Computed values

2H-tungsten diselenide, H–O complex (H(i)–O(Se)), 2H polytype, at the measured lattice, charge 0, C3v symmetry, atom: the defect's H, with 1 O as neighbours by r²SCAN -> E_ZP(H) − E_ZP(D) in the harmonic approximation 82 meV